{"compound": "La₂Zn₅Pb", "space_group": "Cmcm, orthorhombic", "system": "r2SCAN structure, axes a < c < b", "method": "r²SCAN + Boltzmann transport with a constant mean free path", "remark": "not checked against measurements", "transverse orbital magnetoresistance Δρ/ρ (averaged over three axes, with field times mean free path at 100 T nm) [%]": 2.7, "transverse orbital magnetoresistance Δρ/ρ (averaged over three axes, with field times mean free path at 1000 T nm) [%]": 71, "longitudinal orbital magnetoresistance Δρ/ρ (averaged over three axes, with field times mean free path at 100 T nm) [%]": 1.5, "longitudinal orbital magnetoresistance Δρ/ρ (averaged over three axes, with field times mean free path at 1000 T nm) [%]": 36}
{"compound": "PdCu₄", "space_group": "P4₂/m, tetragonal", "system": "r2SCAN structure", "method": "r²SCAN + Boltzmann transport with a constant mean free path", "remark": "not checked against measurements", "transverse orbital magnetoresistance Δρ/ρ (averaged over three axes, with field times mean free path at 100 T nm) [%]": 7.3, "transverse orbital magnetoresistance Δρ/ρ (averaged over three axes, with field times mean free path at 1000 T nm) [%]": 110, "longitudinal orbital magnetoresistance Δρ/ρ (averaged over three axes, with field times mean free path at 100 T nm) [%]": 4.1, "longitudinal orbital magnetoresistance Δρ/ρ (averaged over three axes, with field times mean free path at 1000 T nm) [%]": 49}